DFT results

Crystal, Symmetry, System, Theory, Remark, Result
HfSiTe, P4/nmm, "I substitutional on Te (I_Te), 1 in every 8 substituted", r²SCAN+rVV10, -, DOS within ~0.4 eV of EF 0.223 states/eV per atom
ZnGaInO4(11-20) slab, R3m, slab thickness = 8.2 Å, DFT-LDA, -, electron affinity 4.87 eV
Ge9Si, Cm, "neutral Ge-site vacancy (V_Ge) (site 6 of 9), calculated in a cell of 30 atoms", DFT-LDA, doubtful, total spin magnetic moment of the cell 0.000 μB
GeSiAs2O, Cc, -, DFT (PBEsol), -, directionally averaged hole effective mass (harmonic mean) 0.505 m₀; arithmetic mean of the Voigt and Reuss shear moduli 25.14 GPa; Hill Young's modulus EH 58.91 GPa; Hill-averaged Poisson ratio 0.171; vL (polycrystal) 3.820 km/s; polycrystalline transverse sound velocity 2.405 km/s
W4Ta3, R3, "neutral W on the Ta site (W_Ta), calculated in a cell of 35 atoms", DFT (PBE), -, DOS within ~0.4 eV of EF 0.568 states/eV per atom
Bi2MnSe2Te2, P1, -, optB86b-vdW+U, -, highest spin magnetic moment among all atomic sites 4.482 μB
Al2Ga3In5Sb10, Pm, -, PET-OMAD-S (machine-learned potential), -, formation energy from the elements -0.09 eV atom⁻¹
Al2Ga2SbPAs2, Fmm2, "neutral P-site vacancy (V_P), calculated in a cell of 32 atoms", r2SCAN meta-GGA, -, calculated electronic gap between occupied and empty levels 0.000 eV
NbTaNa2O6, R3, -, WC, -, mean atomic volume 11.9 A^3/atom
Nb2Ta2C3, R3m, "Mn substitutional on Nb (Mn_Nb) (3-fold site), 1 in every 8 substituted", r²SCAN+rVV10, -, DOS within ~0.4 eV of EF 0.325 states/eV per atom; spin polarization near the Fermi level 10.19 %; total spin magnetic moment of the cell 2.257 μB; highest spin magnetic moment among all atomic sites 3.030 μB
TlPbI3, Cmcm, -, r2SCAN meta-GGA, -, mean electronic dielectric constant ε∞ 5.877; isotropically averaged refractive index n(λ → ∞) 2.424
NiCoSi4, P4/mmm, "Ga substitutional on Co (Ga_Co), 1 in every 4 substituted", AM05, -, DOS within ~0.4 eV of EF 0.298 states/eV per atom